PBE gives α-TeVO4 (P21/c) a calculated E<sub>gap</sub> of 0.37 eV.
r2SCAN predicts that Al1 Ga1 O6 Sc2 (R3, No. 146) has a calculated E<sub>gap</sub> of 5.16 eV.
GLLB-SC predicts that I3 P1 (R-3, No. 148) has a calculated E<sub>gap</sub> of 3.08 eV.
GFN1-xTB (tight binding) gives 2H-SiGe ((0001)-plane biaxial strain: +1.2%) a calculated E<sub>gap</sub> of 0.43 eV. In experiments on Si0.5Ge0.5 (alloy, amorphous), the optical gap is 1.43 eV (film, hydrogenated a-Si,Ge:H, about 50 at.% Ge, magnetron sputtered, Tauc plot).
HSEsol predicts that Ba2 Ge1 O4 (Pnma, No. 62) (under 6 GPa) has a calculated E<sub>gap</sub> of 6.16 eV.
PBE gives Zn3InAlO6 (R3m) a calculated E<sub>gap</sub> of 0.37 eV.
PBEsol predicts that Al3 In2 P3 Sb2 (Cm, No. 8) has a calculated E<sub>gap</sub> of 0.92 eV.
HSE06@PBE predicts that SnZnS2 (P-6m2) has a calculated E<sub>gap</sub> of 1.23 eV.
HSE06 gives Li2TaNbSe6 (P4/m) a calculated E<sub>gap</sub> of 0.00 eV.
TPSS gives Ag1 In2 Na1 S4 (C2/m, No. 12) (under 1 GPa) a calculated E<sub>gap</sub> of 1.16 eV.
PBE+D3(BJ) predicts that Ba1 O6 Sb2 (P-31m, No. 162) ((0001)-plane biaxial strain: +0.8%) has a calculated E<sub>gap</sub> of 2.85 eV.
PBEsol gives a two-dimensional structure of S7 Se1 Ti4 (uniaxial strain ε<sub>xx</sub> = -1.5%, x ∥ shortest lattice vector) (remark: doubtful: the cells may differ in a second way, such as a distortion that only some of them made, so their differences needn't come from the stated change) a calculated E<sub>gap</sub> of 0.00 eV.
vdW-DF-cx gives C1 Cr1 Hf1 N1 (R3m, No. 160) a calculated E<sub>gap</sub> of 0.00 eV.
PBE+D3(BJ) gives orthorhombic MgSiN2 (Pna21) (+2.4% uniaxial strain along [010]) a calculated E<sub>gap</sub> of 4.14 eV. Experiment gives unstrained MgSiN2 (Pna21) a band gap of 5.6 eV (X-ray emission and absorption).
PBE gives In2GaNAs2 (Imm2) (+2.4% biaxial strain in the (010) plane, other dimensions held) a calculated E<sub>gap</sub> of 0.00 eV.
r²SCAN+rVV10 gives C1 Hf3 Mo3 N5 (P2/m, No. 10) a calculated E<sub>gap</sub> of 0.00 eV.